Calculated properties

A two-dimensional (2D) nanosheet of tetragonal BiOCl (2 layers) was studied in revTPSS, where its valence band maximum below the vacuum level equals 7.51 eV.

The (110) surface of chalcopyrite CdSiAs2 (space group I-42d) (6.3 Å film) was studied in HSE06@PBE, where its valence band maximum below the vacuum level equals 5.48 eV.

Within rev-vdW-DF2, a two-dimensional (2D) nanosheet of GeSb2Se4 (space group R3m, #160) (1 layer) (remark: doubtful) is found to have a valence band maximum below the vacuum level of 5.84 eV.

the Ga2AlP2As(11-20) surface (space group P3m1, #156) (7.8 Å film) was studied in HSE06@PBE, where its valence band maximum below the vacuum level equals 5.74 eV.

Within DFT-PBEsol, a two-dimensional (2D) nanosheet of HfPtS4 (space group P2/m, #10) (1 layer) (remark: doubtful: the cells may differ in a second way, such as a distortion that only some of them made, so their differences needn't come from the stated change) is found to have a valence band maximum below the vacuum level of 6.00 eV.

Within DFT (LDA), a sheet of Bi3SbTe6 (space group Cm) (1 layer) is found to have a valence band maximum below the vacuum level of 5.41 eV.

Within RPBE, the Ga3NAs2(100) surface (space group I-4m2, #119) (3.8 Å film) is found to have a valence band maximum below the vacuum level of 4.49 eV.

Within DFT (LDA), the 4H-Ge(0001) surface (space group P63/mmc, #194) (20.0 Å film, hydrogen-capped) is found to have a valence band maximum below the vacuum level of 3.76 eV.